Calculated properties

Ti replacing Hf next to H in an interstitial position in ZrHfO4 (Pc) (polar orthorhombic phase, Hf and Zr in alternate (001) planes, charge +1, C1 symmetry, local vibrational mode: the highest of 2, mainly a stretch of O-H) was studied in RPBE at r2SCAN's lattice, where its ω_harm equals 3537 cm^-1.

Within DFT-PBEsol, the band of the bend of SiH bonded to three Si (2 modes per cell) at the reacting site after the step SiH4(g) → SiH3* + H* (at two bonded surface atoms (bare Si and bare Si)) on otherwise H-covered Si(110) (1.3 nm² cell) (remark: the product may have lower forms) is found to have a harmonic freq. (intensity-weighted avg.) of 594 cm^-1.